First-principles data

[HSE06 ΔSCF on r2SCAN+rVV10 geometries] (111) facet of Y2O3 in the bixbyite structure, hydroxylated to 3.1 bridging OH per nm², surface Y atom (bonded to 5 O, and to O of the adsorbate; 1.2 Å below the adsorbate-free surface's top heavy atom) beside the adsorbed product of the step OH* + CF3COOH → O2CCF3* + H2O, coverage 0.52 per nm² (remark: its lab check passed, but had no case like this; its calibration, in a metal, may not carry over; the product may have lower forms; less sure for a transition metal in a compound): core-level Y 3d5/2 binding energy (from the vacuum level of the adsorbate-free surface, calibrated to one measured line) = 160.71 eV